Calculated properties

rev-vdW-DF2 gives a substitutional I impurity at the Te site (site 1 of 3) in Hf5Te8 [C2/m, no. 12] (1 in 16) an electronic DOS in a window of about ±0.4 eV centered on the Fermi energy of 0.524 states/eV per atom.
DFT-HSE06 predicts that the (110) surface of La4SbSe2S [Imma] (15.2 Å film) has an electron work function of 2.6 eV.